Computed values

Compound & Symmetry & Case & Functional & Remark & ²⁷Al isotropic hyperfine coupling constant [MHz] & ²⁷Al anisotropic hyperfine constant b (A∥ = a + 2b) [MHz] \\
\hline
wurtzite AlN & P63mc & Sc on Al's site next to interstitial N, charge 0, spin 1/2, about Cs symmetry, nucleus: Al with 4 N at 1.81 to 1.87 Å, 1.81 Å from the atom with the most spin, mean of 2 alike & DFT-HSE06 & the isotropic part lacks core polarization & 40.6 & 6.19 \\